DFT results

baryte (BaSO4), (001) facet, 3.6 Å film by LDA → conduction band minimum below the vacuum level 1.5 eV
YNiF5 (space group C2/c), (110) surface, 10.1 Å film by BEEF-vdW (remark: not the ground state) → conduction band minimum below the vacuum level 6.5 eV
RbIO2F2 (space group Pca21), (100) facet, 4.2 Å film by PBEsol → conduction band minimum below the vacuum level 2.7 eV
SrTe3 (space group P-421m), (100) facet, 3.9 Å film by HISS → conduction band minimum below the vacuum level 3.7 eV
SnSi6C (space group Cm), (010) facet, 3.6 Å film by rev-vdW-DF2 → conduction band minimum below the vacuum level 4.4 eV
ordered CdS0.6Te0.4 (space group Imm2), (100) facet, 4.3 Å film by LDA → conduction band minimum below the vacuum level 3.8 eV
ordered Ga0.2Al0.8N (space group Immm), (001) facet, 7.2 Å film by LAK → conduction band minimum below the vacuum level 3.5 eV
ZnO2 (space group Pa-3), (001) facet, 9.8 Å film by TM → conduction band minimum below the vacuum level 3.0 eV
ZnCu2Br4 (space group I-42m), (101) facet, 10.0 Å film by LDA → conduction band minimum below the vacuum level 3.7 eV
scheelite NbLuO4 (space group I41/a), (001) facet, 5.4 Å film by HISS → conduction band minimum below the vacuum level 2.4 eV
MgHgZnTe3 (space group Cm), (010) surface, 6.7 Å film by HSE06 → conduction band minimum below the vacuum level 3.4 eV
MgAgCl3 (space group P21/m), (110) surface, 13.1 Å film by HSE06 → conduction band minimum below the vacuum level 3.5 eV
AlCsTe2 (space group I4/mcm), (100) facet, 13.5 Å film by LDA → conduction band minimum below the vacuum level 3.3 eV
PbCs2Br4 (space group C2/m), (100) facet, 12.5 Å film by r2SCAN → conduction band minimum below the vacuum level 2.1 eV
ordered In0.5Al0.5P (space group I-42d), (110) facet, 8.0 Å film by r2SCAN+D3(BJ) → conduction band minimum below the vacuum level 4.0 eV
SnPb4SSe4 (space group I4/m), (110) facet, 13.5 Å film by MS-B86bl → conduction band minimum below the vacuum level 3.3 eV